Computed values

* HfMgN$_2$ (I4$_1$/amd): HSE06 (on a learned potential's structures, which DFT didn't relax again where its forces were small, with any size correction from that potential's own relaxations, and in HSE06's lattice) HSE06-calculated migration energy E$_m$ of Cu_i along the easiest route 0.831 eV
* PaTlO$_3$ (Pm$\bar{3}$m): a search for hops corrected in HSE06 (with a learned potential, which alone relaxed some or all structures) HSE06-calculated migration energy E$_m$ of Cu_i along the easiest route 1.044 eV
* BiInTeO6 (P-31c): a search for hops corrected in HSE06 (with a learned potential, which alone relaxed some or all structures) (remark: here with no correction for the supercell's size) HSE06-calculated migration energy E$_m$ of Cu_i along the easiest route 0.153 eV
* TaAgN$_2$ (I$\bar{4}$2d), ion: Cu, by: interstitial, directions: 1: a search for hops corrected in HSE06 (with a learned potential, which alone relaxed some or all structures) HSE06-calculated migration energy E$_m$ of Cu_i along the easiest route 0.795 eV
* orthorhombic YFeO3 (Pnma): a search for hops corrected in HSE06 (with a learned potential, which alone relaxed some or all structures) HSE06-calculated migration energy E$_m$ of Cu_i along the easiest route 0.623 eV
* CrMg$_6$LiO$_8$ (P4/mmm), ion: Cu, by: interstitial, directions: 1: HSE06 (on a learned potential's structures, which DFT didn't relax again where its forces were small, with any size correction from that potential's own relaxations, and in HSE06's lattice) HSE06-calculated migration energy E$_m$ of Cu_i along the easiest route 2.08 eV
* Mn$_3$Mg$_2$O$_8$ (P6$_3$mc): HSE06 (on a learned potential's structures, which DFT didn't relax again where its forces were small, with any size correction from that potential's own relaxations, and in HSE06's lattice) HSE06-calculated migration energy E$_m$ of Cu_i along the easiest route 1.241 eV
* HfZn$_2$O$_4$ (C2/m): HSE06 (on a learned potential's structures, which DFT didn't relax again where its forces were small, with any size correction from that potential's own relaxations, and in HSE06's lattice) HSE06-calculated migration energy E$_m$ of Cu_i along the easiest route 0.163 eV
* Sr2NiWO6 (I4/m): a search for hops corrected in HSE06 (with a learned potential, which alone relaxed some or all structures) HSE06-calculated migration energy E$_m$ of Cu_i along the easiest route 0.623 eV
* CdCN2 (R-3m): a search for hops corrected in HSE06 (with a learned potential, which alone relaxed some or all structures) (remark: here with no correction for the supercell's size) HSE06-calculated migration energy E$_m$ of Cu_i along the easiest route 0.623 eV
* sinhalite (AlMgBO$_4$): HSE06 (on a learned potential's structures, which DFT didn't relax again where its forces were small, with any size correction from that potential's own relaxations, and in HSE06's lattice) HSE06-calculated migration energy E$_m$ of Cu_i along the easiest route 0.57 eV
* tin niobate (C2/c): HSE06 (on a learned potential's structures, which DFT didn't relax again where its forces were small, with any size correction from that potential's own relaxations, and in HSE06's lattice) HSE06-calculated migration energy E$_m$ of Cu_i along the easiest route 0.375 eV
* CrAl$_3$Zn$_2$O$_8$ (R$\bar{3}$m): HSE06 (on a learned potential's structures, which DFT didn't relax again where its forces were small, with any size correction from that potential's own relaxations, and in HSE06's lattice) HSE06-calculated migration energy E$_m$ of Cu_i along the easiest route 0.395 eV
* wolframite-type MnMoO4 (P2/c): HSE06 (on a learned potential's structures, which DFT didn't relax again where its forces were small, with any size correction from that potential's own relaxations, and in HSE06's lattice) HSE06-calculated migration energy E$_m$ of Cu_i along the easiest route 0.284 eV